DFT results

Compound	Case	Method	Remark	Binding energy to the surface (negative if bound) [eV]
Sn(NMe2)4 adsorbed on Si(100)-(2×1), with one OH and one H on each dimer, and every OH on the same side of the row	coverage 0.85 per nm², intact	ωB97M-V//r²SCAN+rVV10	not checked against measurements; at best metastable, as a reacted form is lower in r2SCAN+rVV10	-1.15